DFT results

| Compound | Symmetry | System | Theory | Remark | Result |
|---|---|---|---|---|---|
| H/Si(110) (H-capped everywhere but the reacting site) | - | band of the wag of SiH2 bonded to Cl and Ge (one mode per cell) at the reacting site after the step SiH2Cl2(g) → SiH2Cl* + Cl* (at two bonded surface atoms (bare Ge and bare Ge)), in-plane cell area of 1.3 nm² | rev-vdW-DF2 | the product may have lower forms | harmonic vibrational frequency 769 cm⁻¹ |
| GaN | - | Fe_Ga center, charge -1, spin 2, about Cs symmetry, nucleus: Ga with 4 N at 1.90 to 1.96 Å, 3.19 Å from the atom with the most spin, mean of 2 alike | r²SCAN on HSE06 geometries | the isotropic part lacks core polarization; in a test radical the isotropic part was over 25% off the all-electron value | gallium-69 contact hyperfine constant 2.07 MHz; ⁶⁹Ga anisotropic hyperfine parameter b (A∥ = a + 2b) 0.47 MHz |
| OH-terminated amorphous Ta2O5 (4.7 OH nm⁻²) | - | tetrakis(dimethylamido)hafnium adsorbed, A = 1.27 nm² per cell | r²SCAN+rVV10 | one patch of a glass that a learned potential made; the slab has a lower form | shift in the slab cell's dipole moment caused by adsorption (positive end towards vacuum counted as positive) 0.38 e Å; adsorption-energy ZPE correction 0.18 eV; adsorption entropy ΔS_ads at 250 °C and 1 bar, harmonic approximation -287 J/(mol K) |
| cubic TiN | Fm-3m | palladium diffusion via vacancies, replacing nitrogen, with a nitrogen-site vacancy as its partner | r²SCAN | this method missed its lab check | activation energy of diffusion at a fixed vacancy concentration 3.56 eV |
| the B20 CoSi(001) / 7 atomic planes of Ta-terminated rock-salt TaN(111) / B20 CoSi(001) junction | - | listed from the bottom up, matched at 5:12:5 surface cells, strained by up to 2.7%, each crystal's close-packed rows turned from the last one's by 7° then 7° | LDA + Landauer transport | the same calculation in r2SCAN missed its lab check on sharp joins of pure metals; an idealized interface; may not be converged; sensitive to the cell, as the crystal has few channels; its magnetic state is unsure | spin-up specific resistance 59.2 fΩ m²; spin-down specific resistance 59.2 fΩ m² |
| 4H-SiC | - | Ru_i center, most stable configuration of each charge state | r²SCAN | not checked against measurements | relaxation volume in charge state +2 with the Fermi level at the valence band maximum 11.8 Å3; relaxation volume in charge state +2 with the Fermi level at the conduction band minimum 12.5 Å3; formation energy shift per percent of tensile biaxial (001) strain, q = +2, at EF = EV -426 meV/%; formation energy change per unit tensile strain under [100] uniaxial stress, q = +2, EF at the valence band maximum -170 meV/% |
| MgO | - | Na_Mg center, q = -1, no scattering by free electrons or holes | r²SCAN + T-matrix and Boltzmann transport | this method missed its lab check on dopants that give free carriers; the defect's scattering is probably a little low | defect concentration giving ΔκL/κL,0 = −10% at 300 K 1.6e+20 cm^-3 |
| unpassivated germanium (100) in the p(2×2) tilted-dimer structure | - | O atom (in ClMoO2; bonded to Mo) of the adsorbed product of the step MoO2Cl2 → MoO2Cl* + Cl*, coverage 0.78 × 10¹⁴ cm⁻² | r²SCAN on r²SCAN+rVV10 geometries | the product may have lower forms | O Bader charge (ground state) -0.81 e |
| free-standing HfO2 slab (parent phase: polar orthorhombic Pca21, orientation: (101), cation layers: 4) | - | polar along c, each face carrying 3 H2O per 36 Å² cell, with 1 H⁺ fewer on the positive face and 1 more on the negative face | r²SCAN+rVV10 | not checked against measurements | percentage change from bulk in the separation of cation layers 1 and 2 (labelled from the positively polarised face) -7.4 %; percentage change from bulk in the separation of cation layers 2 and 3 (labelled from the positively polarised face) 3.4 %; percentage change from bulk in the separation of cation layers 3 and 4 (labelled from the positively polarised face) -1.6 % |
| tetragonal (P42/nmc) Hf0.5Zr0.5O2 with Ga on 6.25% of the cation sites and compensating vacancies on 1.56% of the O sites | - | clamped to the polar phase's (111) plane at +1% biaxial strain, in its own lowest orientation, one quasi-random Hf15Zr15Ga2O63 cell | LDA | not checked against measurements; the tetragonal cell is distorted, and is tetragonal only on average | tr(ε∞)/3 5.28 |
| HCOO adsorbed on the Mo (321) facet | - | - | rev-vdW-DF2 | this method missed its lab check | formation energy taking H2O(g), CH4(g) and H2(g) as reference states -0.43 eV |
| corundum (Al2O3) | - | C_Al–Vac_O pair, charge +1, C1 symmetry, local vibrational mode: the highest of 2, mainly a stretch of O-C | HSE06 at r²SCAN's lattice | its lab check passed, but had no case like this | harmonic frequency 1212 cm⁻¹ |
| the gas-phase dissociative ionization e⁻ + SbF2Br → SbFBr⁺ + F + 2 e⁻ | - | - | B2GP-PLYP-D3(BJ)//ωB97X-D3(BJ) | not checked against measurements | reaction threshold energy from thermochemistry at 0 K 13.00 eV |
| gas-phase reaction Ru(C2H5)Cp(CO)2 + SiH(NH2)3 → RuHCp(CO)2 + Si(NH2)3(CH2CH3) | - | second reactant: a molecular model of a hydride on nitride; surface modeled: silicon nitride | ωB97X-D3(BJ) | - | activation entropy at 298 K and 1 bar relative to the separated reactants on the singlet surface -196.1 J/(mol K); zero-point energy of the singlet transition state relative to the separated reactants 1.2 kJ mol⁻¹ |
| 8-formula-unit perovskite SrTiO3 cell containing 1 Zn and 2 Nb in place of Ti atoms | - | most stable arrangement identified, P1 cell fully relaxed at 0 GPa | r²SCAN+rVV10 | not checked against measurements; functionals give different space groups | average bond length dav of Sr 2.735 Å; shortest nearest-neighbour bond length at Sr sites 2.550 Å; Sr-site ECoN 10.9; maximum Sr displacement from the ideal position 0.11 Å; average bond length dav of Zn 2.064 Å; shortest nearest-neighbour bond length at Zn sites 2.051 Å |
| free-standing (001) slab of monoclinic (P21/c) ZrO2 with 7 cation layers | - | clean surface | r²SCAN on r²SCAN+rVV10 geometries | not checked against measurements | surface energy σ (mean of both faces) 1.58 J/m2; E − E(bulk monoclinic P21/c) 379.1 meV per cation; vacuum-level difference ΔE_vac between the two sides (absolute value) 0.02 eV |
| CH2OH adsorbed on the Rh (111) facet | - | - | RPBE//rev-vdW-DF2 | the same calculation in rev-vdW-DF2 missed its lab check | formation energy taking CH4(g), H2O(g) and H2(g) as reference states 1.75 eV |
| amorphous 1:1:4 indium-gallium-zinc oxide | - | O atom (bonded to 1 In, 1 Ga and 1 Zn; 3.73 Å from the defect) at an O vacancy (charge 0; the missing O was bonded to 1 In, 1 Ga and 1 Zn; nearest metals In at 1.9 Å, Zn at 2.0 Å, Ga at 2.0 Å, Zn at 3.2 Å and Zn at 3.3 Å) | HSE06 on r²SCAN geometries | such values missed their lab check; a learned potential made the glass; it may ionize in a larger cell | C_Q(¹⁷O) 5.39 MHz |
| a free-standing (110) film of 8 cation layers cut from cubic (fluorite, Fm-3m) CeO2 | - | with 2 × (O added as a peroxide) on each face per 42 Å² cell | r²SCAN on r²SCAN+rVV10 geometries | not checked against measurements | surface energy σ (mean of both faces, relative to the crystal and free O2 at 0 K) 1.45 J/m2; energy relative to the bulk cubic (fluorite, Fm-3m) phase and free O2 at 0 K 472.5 meV per cation; E_ads per O bound as peroxide (vs. bare film + O2, negative if favorable) 0.308 eV; vacuum-level difference ΔE_vac between the two sides (absolute value) 0.00 eV |
| the aqueous oxidation of the Si-Si bond of SiH2(OH)-SiH2PH2 (a cluster model of phosphorus-doped silicon) by HO2⁻ | - | 3 further explicit waters, etchant at 1 mol/L, multistep oxidation | LC-ωPBE-D3(BJ)/SMD//B3LYP-D4 | this method missed its lab check; the change with temperature is unreliable | log10(k_Eyring/s⁻¹) per bond at 80 °C with 1 mol/L etchant 5.5 |
| the Σ17 (410)[001] symmetric tilt grain boundary in bcc Nb | - | - | GGA-PBEsol | the same calculation in r2SCAN missed its lab check; may depend on the cell's size | GB energy 1.248 J/m2 |
| zinc-blende SiGe | F-43m | Vac_Ge center, an ordered alloy, charge -2, spin 1, about D2d symmetry, nucleus: Si with 4 Ge at 2.40 to 2.44 Å, 4.24 Å from the atom with the most spin, mean of 4 alike | PBEsol on HSE06 geometries | a lower, rearranged state exists; the state is in doubt | net spin within the atom's Voronoi cell 0.035 electrons |
| OH-terminated amorphous TiO2 (4.1 OH nm⁻²) | - | reaction HfCl4 → HfCl4* (between the inhibitors) at a full inhibitor layer of trimethoxy(propyl)silane (bound by Si(nPr)(OMe)3 + H* → SiC5H13O2* + CH4O; 2.0 per nm²), A = 1.46 nm² per cell | rev-vdW-DF2//r²SCAN+rVV10 | not checked against measurements; one patch of a glass that a learned potential made; the top may be a constrained point on the way into the layer | transition-state level, with the zero of energy at the separated reactants -0.30 eV; ETS − EIS, with the adsorbed state as initial state (IS) 0.92 eV |
| α-cristobalite SiO2(101) slab bearing 4.9 single silanols (≡Si-OH) per square nanometer of surface | - | band of the Si-O stretch of OH bonded to Si (mixed with the motion of the slab's own bonds; the lower in wavenumber of 2 such; one mode per cell) at the reacting site before the step O-Hf(C5H5)(NMe2)2* → O-HfH(C5H5)(NMe2)* + MeN=CH2 (earlier: HfCp(NMe2)3 binds at O-H and loses NMe2 as HNMe2), in-plane cell area of 1.6 nm² | GGA-PBEsol | not checked against measurements | infrared band strength per cell for out-of-plane polarisation 33 km/mol |
| cubic CoSi2 | Fm-3m | Co_Si-V_Si pair | RPBE | the same calculation in r2SCAN missed its lab check on diffusion in compounds; its lowest form is 2 × Si vacancy plus Co interstitial; a lower path may exist | migration barrier Em 1.76 eV; Q (formation plus migration), stoichiometric crystal at 300 °C 5.65 eV; saddle-point energy relative to the unreconstructed defect 1.43 eV |
| pristine Cu(111) | - | surface Cu atom (bonded to 9 Cu, and to Si of the adsorbate; level with the adsorbate-free surface's top heavy atom; one of 2 alike) beside reacted SiH2I2 (split into H2ISi (on Cu) and I (on Cu)), coverage 1.14 × 10¹⁴ cm⁻² | RPBE ΔSCF on r²SCAN+rVV10 geometries | its lab check passed, but had no case like this; other products may be lower | BE(Cu 2p3/2) relative to the Fermi edge with single-line experimental calibration 932.81 eV; binding energy offset of the copper 2p3/2 photoemission peak from the substrate's own peak 0.00 eV |
| elementary step Ta(NH)F3* → Ta(NH)F2* + F* on the N-terminated (10-11) surface of ε-phase TaN | - | - | optB88-vdW//rev-vdW-DF2 | this method puts whole depositions too far uphill | ΔE_rxn (species adsorbed separately) -0.52 eV |
| pristine tetragonal SrTiO3(001) with SrO termination | - | etch step *OH + *OH → *O + H2O(g) (H2O forming from OH and a neighbouring OH; once the site has reacted with 2 HF), surface area of 1.21 nm² per cell | rev-vdW-DF2//r²SCAN+rVV10 | not checked against measurements; a better way to the gas may need less | desorption energy of the volatile product 1.00 eV |
| Cl on O's site in amorphous Ga-Zn oxide (Ga:Zn = 1:5) | - | at an O site originally bonded to Ga at 1.84 Å, Zn at 1.96 Å, Zn at 2.06 Å, Zn at 2.15 Å | DD-PBE0 | a learned potential made the glass; not checked against measurements; one site in one model | reaction energy ΔE for V_O (charge 0) + ½Cl2 → filled site (charge +1) with EF at the conduction band minimum (negative if favourable) -1.15 eV; reaction energy ΔE for V_O (charge +2) + ½Cl2 → filled site (charge +1) with EF at the conduction band minimum (negative if favourable) -3.74 eV |
| gas-phase reaction AlCl2(OMe) → AlCl(OMe) + Cl | - | - | PBE0-D3(BJ) | - | reactant Al-Cl distance to the leaving group 2.079 Å; cumulative Wiberg-Mayer bond order of the leaving ligand to the remaining fragment 0.94; inverse compliance constant of the breaking bond 270 N/m; QTAIM charge of the leaving ligand in the reactant -0.81 e; De (frozen fragment geometries) 485 kJ mol⁻¹ |
| underdense amorphous InGaZnO4 of density 5.24 g/cm³ | - | Ga atom (neighbours O at 1.80, 1.86 and 1.88 Å; H at 1.64 Å; nearest metal Zn at 2.98 Å; 1.64 Å from the defect) at an O vacancy holding two H (charge +2; as one H on metal and a hydroxyl; the missing O was bonded to 2 Ga and 1 Zn; nearest metals Ga at 1.7 Å, Ga at 1.9 Å, In at 4.0 Å, Ga at 4.0 Å and Zn at 4.2 Å) | r²SCAN | such values missed their lab check; a learned potential made the glass; the sign means little, as η is near 1 | gallium-71 quadrupolar coupling C_Q 13.5 MHz; asymmetry parameter η of the electric field gradient tensor 0.91 |
| an isolated pair of neutral S and Hg atoms | - | lowest electronic state found | scalar-relativistic r²SCAN | - | energy of the next electron configuration found above the lowest at 0.7 Å separation 0.14 eV; energy of the next electron configuration found above the lowest at 2 Å separation 0.75 eV; energy of the next electron configuration found above the lowest at 2.2 Å separation 0.22 eV; energy of the next electron configuration found above the lowest at 2.4 Å separation 0.24 eV |